Computed values

## TiB [Pnma], -1.2% biaxial strain in the (010) plane
mBEEF results
theoretical E_gap: 0.00 eV
experimental value: unstrained TiB (Pnma): band gap 0 eV (a metal, no gap)